We ran rev-vdW-DF2 on the band of the O-H stretch of hydrogen-bonded OH bonded to La and Si (one mode per cell) at the reacting site after the step La-O-H* + HfCl4 → La-O-HfCl3* + HCl (earlier: LaCp3 binds at O-H and loses Cp as CpH, then H2O replaces the grafted group's Cp with OH, releasing CpH (twice)) on low-cristobalite SiO<sub>2</sub>(101) (single-silanol coverage: 4.9 nm⁻²) (1.6 nm² cell) (remark: not checked against measurements; the product may have lower forms) and found that its infrared intensity (per cell, field normal to the surface) is 430 km/mol.